Calculated properties

Compound	Symmetry	System	Functional	Remark	Result
ordered Ta₀.₅Nb₀.₅Mo₂	P3̄m1	-	rSCAN	-	density of states within about 0.2 eV of the Fermi level 0.491 states/eV per atom
TiNi₂Pb	Fm3̄m	constrained to the TiNi₂Sn lattice	PBEsol	-	density of states within about 0.2 eV of the Fermi level 0.612 states/eV per atom; mean Fermi velocity 3.264 10⁵ m/s; largest spin moment on one atom 0.000 μB
BaCuInSi2	I-4m2	-	PET-OMat-S (machine-learned potential)	-	elastic constant C44 19.15 GPa; Poisson's ratio (Hill average) 0.348; longitudinal speed of sound in a polycrystal 4.007 km/s; transverse speed of sound in a polycrystal 1.935 km/s; elastic Debye temperature 230.9 K
Ag₂HfSe₃	Imm2	-	LDA	doubtful	hole mass (harmonic mean over directions) 0.417 m_e
thortveitite (scandium disilicate)	-	pressure: 12 GPa	HSE06	-	calculated smallest direct gap 6.941 eV
AuCu₄Sn	F4̄3m	-	HSEsol	-	lowest optical phonon at the zone centre (negative if imaginary) 54.35 cm⁻¹
Be2CdZnSe4	P3m1	-	GAM	-	lowest optical phonon at the zone centre (negative if imaginary) 36.69 cm⁻¹
Ti₂Ni	I4/mmm	biaxial ε∥ = -1.2%, (001) plane	EAM (force field)	-	energy relative to the unstrained cell 0.616 meV/atom; mean in-plane stress, positive in tension -0.516 GPa
Ag2CuIn	Pmm2	-	r2SCAN	doubtful: it relaxed to a cell whose proportions differ from the given one's by over 8%	bulk modulus 97 GPa
Mn₆Mo₂W	Fmmm	-	PBEsol	doubtful: the cell and its end members may not have kept one structure	energy of mixing from Mn2Mo and Mn2W in the I4/mmm structure 1.142 meV/atom
CaHfSb2	Cm	-	PET-MAD-S 1.6 (machine-learned potential)	-	volume 28.2 Å³ per atom
MnNiPdO₆	P312	-	HISS	-	magnetic moment 0.33 μB per atom
AuCu3In2	Amm2	-	N12	-	density of states within about 0.2 eV of the Fermi level 0.223 states/eV per atom
Li₄HfPtO₆	C2	-	GW (G₀W₀@r2SCAN)	-	calculated band gap 4.54 eV
In₂AlBN₄	I4̄	[110] axis strained uniaxially by +1%	rev-vdW-DF2	-	calculated smallest direct gap 1.443 eV
Cu2Hg2Sc2TeS5	P1	-	PBEsol	-	lowest optical phonon at the zone centre (negative if imaginary) 27.63 cm⁻¹